First-principles data

| Compound | Space group | System | Functional | Result |
|---|---|---|---|---|
| TiAl3-type Pd3In | - | Hg_In center, 1/8 substitution | r2SCAN | lattice constant a 4.127 Å; lattice parameter c 7.518 Å; average nearest-neighbor distance at the 12-coordinate dopant site 2.847 Å; atomic volume change ΔΩ/Ω_0 0.110 % |
| Heusler FeCo2Ge | Fm-3m, no. 225 | Ga_Co center, 1/16 substitution | r2SCAN | lattice constant a 5.742 Å; average nearest-neighbor distance at the 8-coordinate dopant site 2.557 Å; atomic volume change ΔΩ/Ω_0 2.053 % |